NiCoLaP₂ (I4̄m2)
functional: r2SCAN+rVV10
density of states within about 0.2 eV of the Fermi level: 0.419 states/eV per atom
spin polarisation near the Fermi level: 10.17 %
largest spin moment on one atom: 1.211 μB

GaZnScCa (F4̄3m)
functional: r2SCAN
density of states within about 0.2 eV of the Fermi level: 0.463 states/eV per atom
mean Fermi velocity: 4.902 10⁵ m/s

NbZr₄N₄(100) (I4/m), 10.6 Å film
functional: HSE06
density of states within about 0.2 eV of the Fermi level: 0.262 states/eV per atom

SrRu2Ge2 (I4/mmm)
functional: WC
density of states within about 0.2 eV of the Fermi level: 0.422 states/eV per atom